Calculated properties

Formula; System; Method; Remark; Oxygen-17 quadrupolar coupling C_Q [MHz]; Asymmetry parameter of the nuclear quadrupole interaction
amorphous-phase InGaZnO4; "O atom (of a hydroxyl; neighbours Zn at 1.93 Å (which has 4 O), In at 2.08 Å (6 O); H at 0.986 Å; 0.99 Å from the defect) at interstitial H (charge +1; as a hydroxyl; nearest metals Zn at 2.5 Å, In at 2.6 Å, Ga at 3.0 Å, In at 3.0 Å and In at 3.2 Å)"; DFT-r2SCAN; "such values missed their lab check; a learned potential made the glass; includes a lasting rearrangement of the glass"; 6.82; 0.53